First-principles data

RuSi [Pm-3m], in tension along [210], other stresses relaxed
functional: r2SCAN meta-GGA
remark: past the first instability in r2SCAN
deformation energy ΔE at 7.5% strain in tension: 59.6 meV/atom
deformation energy ΔE at 10% strain in tension: 101.3 meV/atom
deformation energy ΔE at 12.5% strain in tension: 148.9 meV/atom
deformation energy ΔE at 15% strain in tension: 199.6 meV/atom
deformation energy ΔE at 17.5% strain in tension: 251.4 meV/atom
deformation energy ΔE at 20% strain in tension: 303.6 meV/atom

cubic aluminum phosphide (AlP) [F-43m], [100] tensile deformation with full transverse and shear relaxation
functional: r2SCAN meta-GGA
deformation energy ΔE at 30% strain in tension: 601.3 meV/atom